Calculations on a substitutional aluminum impurity at the silicon site next to a substitutional carbon impurity at the silicon site (AlSi–CSi) in β-silicon nitride [P63/m] (μ_tot(q = +1) = 2 μB, μ_tot(q = 0) = 1 μB) with DD-r²SCAN (remark: the same atoms are lower as another defect) yield a mass-weighted displacement ΔQ between the charge states (+1/0) of 1.59 amu^½ Å and a largest displacement of an atom between the charge states (+1/0) of 0.31 Å.
Calculations on a substitutional niobium impurity at the gallium site (NbGa) in monoclinic gallium oxide (Ga_oct site, q = +1, 1 unpaired electron, phonon–free-carrier scattering neglected, directional average) with PBEsol (partly with r²SCAN force constants) + T-matrix and Boltzmann transport (remark: the same calculation in r2SCAN missed its lab check on dopants that give free carriers; the defect's scattering is probably a little low; leaves out scattering by the defect's spin or reorientation) yield a lattice thermal conductivity at 300 K (1e17 defects/cm³) of 17.0 W/(m K), a lattice thermal conductivity at 300 K (1e18 defects/cm³) of 16.9 W/(m K), a lattice thermal conductivity at 300 K (1e19 defects/cm³) of 16.8 W/(m K), a lattice thermal conductivity at 300 K (1e20 defects/cm³) of 15.5 W/(m K) and a lattice thermal conductivity at 300 K (1e21 defects/cm³) of 10.7 W/(m K).
With dielectric-dependent range-separated hybrid r²SCAN, we obtain for F_Te defect in a free-standing GaTe monolayer a highest stable charge of 1 e and a lowest stable charge of -1 e.
With HSE06 on r²SCAN geometries, we obtain for a Zn atom (bonded to 4 O; 3.33 Å from the defect) at an O vacancy holding two H (charge 0; as two H on metals; the missing O was bonded to 1 Ga and 3 Zn; nearest metals Ga at 1.6 Å, Zn at 2.1 Å, Zn at 2.2 Å, Zn at 2.7 Å and Zn at 3.4 Å) in a-In–Ga–Zn–O with cation ratio In:Ga:Zn = 1:3:6 (remark: such values missed their lab check; a learned potential made the glass) a quadrupole coupling C_Q of ⁶⁷Zn of -19.7 MHz.
Calculations on the reaction Si3H8* → SiH3SiH2SiH2* + H* on Si-terminated PtSi(011) (axes b < a < c) precovered with 5.1 F per nm² (simulation cell of 1.58 nm² in the surface plane) with harmonic transition-state theory on optB88-vdW//rev-vdW-DF2 (remark: the same calculation in rev-vdW-DF2 missed its lab check on clean surfaces' barriers; any barrier to entering the layer is left out) yield a log10 of the reaction probability per collision from the gas (300 °C, if the layer doesn't block it) of -4.1.
Calculations on an O vacancy holding one H (charge 0; as H on metal; the missing O was bonded to 3 Ga; nearest metals Ga at 1.7 Å, Ga at 1.9 Å, Ga at 2.2 Å, Ga at 3.0 Å and Zn at 3.4 Å) in amorphous InGaZnO4 generated with a cooling rate of 3 K/ps with DFT-r2SCAN (remark: not checked against measurements; a learned potential made the glass; this form is never the stable one in HSE06) yield a standard deviation of the whole ESR pattern from In, Ga and H hyperfine splittings of 63.0 mT, a standard deviation of the whole ESR pattern from In, Ga and H hyperfine splittings (without the nucleus that adds most) of 30.0 mT and a participation ratio of the spin (as a share of a cell of about 170 atoms) of 0.062.
Calculations on a substitutional gallium impurity at the aluminum site next to a nitrogen interstitial (Ga_Al–N_i) in wurtzite aluminum nitride (charge +2, spin 1/2, about C1 symmetry, nucleus: Al with 4 N at 1.83 to 1.95 Å, 2.79 Å from the atom with the most spin) with DD-PBE0 on HSE06 geometries yield a quadrupole coupling eQVzz/h of ²⁷Al of 18.3 MHz and a net spin on the atom (in its Voronoi cell) of 0.034 electrons.
Calculations on an O atom (bonded to 1 In and 2 Ga; 2.75 Å from the defect) at an O vacancy holding two H (charge +2; as one H on metal and a hydroxyl; the missing O was bonded to 3 Ga; nearest metals Ga at 1.8 Å, Ga at 2.3 Å, Ga at 2.7 Å, Ga at 3.0 Å and Ga at 3.0 Å) in amorphous In-Ga oxide (In:Ga = 1:2) with DFT-r2SCAN (remark: not checked against measurements; a learned potential made the glass; without the cell's charged background, about 0.2 eV higher per unit of positive charge; with the core hole its sign may differ) yield an initial-state O 1s binding-energy shift (relative to its element's mean in the defect-free film) of 0.03 eV and an initial-state O 1s binding-energy shift (relative to the same atom without the defect) of 0.19 eV.
Calculations on a fluorine interstitial (F_i) in TaTiN2 [I41/amd] (most stable site, F next to 1 Ti and 2 Ta and 4 N, host N displaced off the lattice sites) with DFT-r2SCAN (remark: the real crystal is probably full of vacancies, unlike this ideal one; rough, from a coarse k-mesh) yield a relaxation volume of 15.3 Å³.
With rev-vdW-DF2, we obtain for the band of the Mo-Cl stretch of Cl bonded to Mo (one mode per cell) at the reacting site before the step O-H* + O-MoO2Cl* → (O)2MoO2* + HCl (earlier: MoO2Cl2 binds at O-H and loses Cl as HCl) on hydroxylated monoclinic HfO2(001), with 7.6 bridging OH per nm² (1.1 nm² cell) (remark: such values missed their lab check in r2SCAN+rVV10; less sure, as it couples to atoms that were held) a harmonic wavenumber of 312 cm-1.
With DFT-PBEsol, we obtain for ruthenium [Fm-3m] (under [110] uniaxial compressive stress) (remark: the structure may change to another form before the highest stress; past the first instability in r2SCAN) a true compressive stress (at 16% compressive strain) of 121.6 GPa, a true compressive stress (at 18% compressive strain) of 131.7 GPa, a true compressive stress (at 20% compressive strain) of 155.9 GPa, a true compressive stress (at 22% compressive strain) of 187.0 GPa, a true compressive stress (at 24% compressive strain) of 225.3 GPa and a true compressive stress (at 26% compressive strain) of 271.7 GPa.
Calculations on a Ga atom (bonded to 4 O; to 5 O without the defect; 2.26 Å from the defect) at an O vacancy (charge +2; the missing O was bonded to 1 In and 3 Ga; nearest metals In at 2.0 Å, Ga at 2.3 Å, Ga at 2.3 Å, Ga at 2.6 Å and Ga at 3.4 Å) in amorphous In-Ga-Zn oxide (In:Ga:Zn = 1:2:1) with LAK on r²SCAN geometries (remark: such values missed their lab check; a learned potential made the glass; includes a lasting rearrangement of the glass) yield a quadrupole coupling C_Q of ⁷¹Ga of 16.4 MHz.